rVV10 run on C13H10N4Te5 [C2, monoclinic], -1.5% biaxial strain in the (010) plane finished: average volume per atom = 14.6 Å³ per atom
HSE06+D3 run on C4H5F3O3 [P-1, triclinic], at 6 GPa finished: average volume per atom = 7.8 Å³ per atom
DFT (PBEsol) run on La2Pt8NiPd [P6/mmm, hexagonal], +2% biaxial strain in the (10-10) plane finished: average volume per atom = 18.2 Å³ per atom
SevenNet-l3i5 (machine-learned potential) run on TaCr2Mo8 [C2/m, monoclinic] finished: average volume per atom = 15.4 Å³ per atom
MS2 run on Nb2Mo5 [R-3m, rhombohedral] finished: average volume per atom = 16.1 Å³ per atom
DFT (r2SCAN) run on La4CuAg2Ga [R-3m] finished: average volume per atom = 26.7 Å³ per atom
DFT (r2SCAN) run on Al4N2AsSb [Pmm2, orthorhombic], -1% biaxial strain in the (100) plane (remark: doubtful: the k-mesh, or the interpolation on it, may be too coarse) finished: average volume per atom = 16.2 Å³ per atom
DFT (r2SCAN) run on HfRhIn5 [P4/mmm, tetragonal] finished: average volume per atom = 21.6 Å³ per atom